First-principles data

Formula, Space group, Theory, Elastic shear modulus [GPa], Young's modulus [GPa]
rhombohedral PO2, R3m, r2SCAN, 26, 66
rhombohedral Mg3Cu8Sn, R3m, r2SCAN, 41, 110